gas-phase oxidative-addition pathway from Ru(CH₂CHCH₂)₂ + N₂H₄ to Ru(CH₂CHCH₂)₂(NH₂)₂ / PW6B95-D3(BJ)//ωB97X-D3(BJ) (remark: the same calculation in ωB97M-V missed its lab check on transition metals' reaction enthalpies) / reaction enthalpy ΔH_r (298 K): -167.9 kJ mol⁻¹
Se vacancy in free-standing puckered monolayer GeSe / HSE06 (remark: an unsure charge correction; a charge is only barely stable; such values missed their lab check) / ε(2+/+) − E_v: -0.30 eV / E_c − ε(2+/+): 2.21 eV / ε(+2/+1) − E_vac: -5.42 eV
the intermediate in the aqueous cleavage of the W-O bond of WO2(OH)-OWO2OH (a cluster model of WO3) by NH3, 3 further explicit waters, etchant at 1 mol/L, a path on which the metal first binds the new group; at this point: with the bond whole and a new group other than water on the metal / ωB97M-V/SMD//B3LYP-D4 / Wiberg bond index of the W–O bond to the leaving group: 0.76
bare SnO₂(110) in the rutile structure, ordered monolayer of the alcohol C8H18O (R-OH → RO* + H*, R = octyl, H* on a surface anion) / optB88-vdW on rev-vdW-DF2 geometries (remark: this kind of calculation missed its lab check; sensitive to the slab's thickness; at one density or more, protons moved, so the layer isn't quite the equation's product) / packing density with the lowest energy per molecule among 2.33, 3.11 and 4.66: 2.33 molecules/nm²
bare (-111) surface of the monoclinic polymorph of ZrO₂, ordered monolayer of the phosphonic acid C11H25O4P (R-PO(OH)2 → RPO3H* + H*, R = 11-hydroxyundecyl, H* on a surface anion), 2.25 molecules per nm², 1 per cell / optB88-vdW on rev-vdW-DF2 geometries (remark: not checked against measurements; protons moved, so the layer isn't quite the equation's product) / ΔE_rxn per molecule (vs uncoated surface + gas, negative if favourable): -4.60 eV
bare Rh(111), band of the Rh-C stretch of CH3 bonded to Al and Rh (one mode per cell) at the reacting site before the step Cl* + AlMe2* → AlMe2Cl (earlier: AlMe2Cl monomer dissociates at its bond to Cl), 1.0 nm² cell / r2SCAN+rVV10 (remark: not checked against measurements) / IR intensity per cell with the field normal to the surface: 1.2 km/mol
elemental silicon (Si), As-Cl pair (As_Si–Clᵢ), net spin 1 μB at charge +1 and 0 μB at charge 0, in a metastable form at charge +1 / HISS (remark: it has rearranged away from the named sites; one charge is never the lowest (negative U); such values missed their lab check) / photon energy of vertical emission on electron capture at charge +1, if radiative: 0.69 eV / vertical photoionization energy for electron emission from charge state 0: 1.36 eV / vertical photoluminescence energy for hole capture at charge 0: 0.06 eV / Franck-Condon photoionization energy for hole release from charge +1: 0.73 eV
beta-Si3N4 [P63/m], Mg on Si's site next to Ti on Si's site, net spin 0 μB at charge 0 and 1 μB at charge -1, in a metastable form at charge -1 / HISS (remark: such values missed their lab check) / reorganization energy in charge state -1, from the optimized geometry of charge state 0: 3.35 eV
rock salt ZnO with Se on 4.17% of the anion sites, stress-free, Zn48O46Se2 cell / HSE06 on r2SCAN+rVV10 geometries (remark: the same calculation in r2SCAN+rVV10 missed its lab check) / relative energy with respect to the wurtzite phase: 320.6 meV per formula unit
hydroxylated (101) face of α-cristobalite SiO₂ with 4.9 OH nm⁻² present as single silanols, band of the torsion of OH bonded to Hf (mixed with the antisymmetric Zr-Cl stretch of Cl bonded to Zr; one mode per cell) at the reacting site after the step Hf-O-H* + ZrCl4 → Hf-O-ZrCl3* + HCl (earlier: HfCl4 binds at O-H and loses Cl as HCl, then H2O replaces the grafted group's Cl with OH, releasing HCl (three times)), 1.6 nm² cell / rev-vdW-DF2 (remark: such values missed their lab check in r2SCAN+rVV10; the product may have lower forms; less sure, as it couples to atoms that were held) / ν̃_harm: 328 1/cm
clean nickel (111) surface, ordered monolayer of the carboxylic acid C9H18O2 (R-COOH → RCOO* + ½ H2, R = octyl), 5.5 molecules per nm², 2 per cell / BEEF-vdW on rev-vdW-DF2 geometries (remark: not checked against measurements; uncertain by about 0.2 μB) / spin moment change Δm_s of the FM slab on coating: 0.2 μB per molecule
cristobalite-like germanium(IV) selenide [I-42d], P interstitial defect (Pᵢ) / HSE06 (remark: a lower state may be missing; the guest may have taken a host atom's site; the host's gap may be too narrow; this method missed its lab check) / ε(+/−) − E_v: 1.10 eV / E_c − ε(+/−): 1.35 eV
gallium mononitride (GaN), Li-F pair (Li_Ga–Fᵢ), net spin 0 μB at charge -1 and 1 μB at charge -2 / DD-r2SCAN (remark: a lower electronic state was found; such values missed their lab check) / vertical photoionization energy for electron emission from charge state -2: 3.62 eV / vertical photoluminescence energy for hole capture at charge -2: 0.07 eV
In-Ga-Zn oxide (amorphous, 3:1:2 metal atomic ratio), O atom (bonded to 1 In, 1 Ga and 1 Zn; 3.32 Å from the defect) at an O vacancy (charge 0; the missing O was bonded to 1 In and 2 Zn; nearest metals Zn at 1.7 Å, Zn at 1.8 Å, In at 1.8 Å, In at 3.2 Å and Ga at 3.5 Å) / LAK on r2SCAN geometries (remark: such values missed their lab check; a learned potential made the glass) / ¹⁷O quadrupolar coupling constant C_Q: 2.61 MHz
the reaction NH3* + Cl* → NH2* + HCl* on Sc/Si-terminated ScSi(010) (axes c < a < b) / rev-vdW-DF2 (remark: this method missed its lab check; freeing the products takes more than this barrier; the path's real top is probably higher; only an estimate, as no saddle converged; a reactant or product has no intact minimum) / energy barrier measured from the isolated adsorbed reactants: 1.81 eV
gallium(III) antimonide (GaSb), Sn dopant on a Sb site (SnSb), charge -1, no free-carrier scattering, 1e20 defects/cm³ / PBEsol (partly with r2SCAN force constants) + T-matrix and Boltzmann transport (remark: the same calculation in r2SCAN missed its lab check on dopants that give free carriers; the defect's scattering is probably a little low; the host's gap nearly or wholly closes in this functional) / lattice thermal conductivity κ_L at 200 K: 40.6 W/mK / lattice thermal conductivity κ_L at 400 K: 18.6 W/mK / lattice thermal conductivity κ_L at 600 K: 11.2 W/mK
anatase-type TiO₂ with S occupying 1 of the O sites in 16 formula units, stress-free, space group P1, the ideal anatase cell's axes a ≤ b, single domain at 0 K and fixed strain / r2SCAN+rVV10 with PBEsol's Born charges and ε∞ (remark: this method missed its lab check; functionals give different space groups; seems to include a switch that may be irreversible; the cell is polar, so this may be a frozen ferroelectric's response) / large-signal permittivity along b over ±1 MV/cm: 90.4 / polarization change ΔP along b under a field of 1 MV/cm applied in the stiffer sense: 5.94 μC cm⁻² / b-axis energy storage density (ESD) at 1 MV/cm in the stiffer sense: 2.91 J/cm³ / electric-field-induced polarisation under 1 MV/cm in the more polarisable sense of the b axis: 9.89 μC cm⁻² / stored energy density U under an electric field of 1 MV/cm in the more polarizable sense along b: 3.04 J/cm³
bixbyite yttrium sesquioxide, Al dopant on an Y site (AlY), charge +2, spin 1, on the Y site with 6 O at a mean 2.28 Å, about C2 symmetry, nucleus: Y with 6 O at 2.24 to 2.37 Å, 4.96 Å from the atom with the most spin, mean of 2 alike / HSE06 (remark: the isotropic part lacks core polarization) / yttrium-89 principal hyperfine coupling closest to zero: 0.04 MHz / ⁸⁹Y HFC principal value (middle in magnitude): 0.05 MHz / ⁸⁹Y principal hyperfine coupling constant (largest in magnitude): -0.94 MHz
amorphous InGaZnO4 with 6.9 OH per nm², band of the Ga-F stretch of F bonded to Ga and W (mixed with the Zn-O stretch of OH bonded to two Zn; one mode per cell) at the reacting site after the step O-H* + WF6 → O-WF5* + HF, 1.2 nm² cell / PBEsol (remark: not checked against measurements; one small patch, and a learned potential made the glass; the product may have lower forms; less sure, as it couples to atoms that were held) / IR intensity per cell with the field normal to the surface: 4.1 km/mol
AlP [F-43m], O on P's site at the intrinsic stacking fault on (111), charge +1, relative to its site in the bulk on the polar fault's lower-energy side / r2SCAN (VASP) (remark: not checked against measurements; uncertain by about 0.005 eV from the potential step across the fault) / site energy at 0.4 Å from the fault center toward the anion face (hexagonal stacking): 0.008 eV / relative energy of the site with local hexagonal stacking 2.8 Å from the fault midplane on the cation-face side: -0.033 eV / segregation energy E_seg (negative if favorable) in locally cubic stacking, 3.6 Å from the fault center on the anion-face side: 0.082 eV / site energy at 5.9 Å from the fault center toward the cation face (cubic stacking): -0.015 eV / segregation energy E_seg (negative if favorable) in locally cubic stacking, 9.9 Å from the fault center on the anion-face side: 0.069 eV
orthorhombic titanium disilicide (TiSi₂) [Fddd], V_Ti–I complex, I next to 4 Ti and 10 Si, one Si atom moved from its own site to a site of Ti, including the vacancy's formation, I taken from HI with release of H2, removed Ti referred to the pure element / RPBE on rescaled r2SCAN geometries (remark: not checked against measurements) / solution energy E_sol excluding zero-point energy: 6.45 eV / energy of dissolution (r2SCAN ZPVE included): 6.48 eV
In-Ga-Zn oxide (amorphous, 2:1:3 metal atomic ratio), Zn atom (bonded to 4 O; 2.48 Å from the defect) at interstitial H (charge -1; as H on metal; nearest metals Zn at 1.6 Å, Zn at 1.7 Å, Ga at 2.5 Å, Zn at 2.5 Å and Ga at 3.0 Å) / r2SCAN (remark: not checked against measurements; a learned potential made the glass; usually not the lowest form at this charge; without the cell's charged background, about 0.2 eV higher per unit of positive charge; with the core hole its sign may differ) / initial-state ΔBE(Zn 1s) vs. the Zn mean in the defect-free film: -0.16 eV / defect-induced initial-state shift in the Zn 1s binding energy of the same atom: 0.07 eV
reaction Ni(tmeda)Cl2* → NiCl2* + tmeda* on Ni/Si-terminated NiSi(111) precovered with 5.2 Cl per nm², 1.54 nm² cell, tmeda: tetramethylethylenediamine / harmonic transition-state theory on rev-vdW-DF2 (remark: this method missed its lab check on clean surfaces' barriers; the layer rearranges into a higher form than its reference, and a lower one may exist; the search may have missed a lower arrangement of the layer; the path may rise further; any barrier to entering the layer is left out; only an estimate, as no saddle converged; may be too fast, as any rise to the separated fragments isn't counted) / log10 of the reactive sticking probability at 300 °C, assuming no blocking by the layer: 0.0
GaSb (F-43m) with Si replacing 3.12% of the Ga atoms (5.5×10²⁰ cm⁻³), periodic array of neutral dopants, at the undoped r2SCAN+rVV10 lattice, no spin-orbit coupling / TASK on r2SCAN geometries (remark: the same calculation in HSE06 missed its lab check) / calculated doping-induced band gap change between the host-like band edges: -0.029 eV